| Compound | Space group | Functional | Weak ferromagnetic magnetization μ_0M [mT] |
|---|---|---|---|
| MnO3Th | Pnma | r²SCAN+U | 7.1 |
| Mn2Fe2OsF15 | C2/c | r²SCAN+U | 29.3 |
| Sr2CrOsO6 | P21/m | r²SCAN+U | 1.0 |
| orthorhombic bismuth chromite | - | r²SCAN+U | 11.6 |
| FeO3 | I222 | r²SCAN+U | 7.9 |